Computed values

Bi$_{2}$V$_{3}$Hf (space group Cmcm, No. 63)
functional: DFT-r2SCAN
remark: doubtful
average distance from Hf to its 4 nearest neighbors: 2.777 Å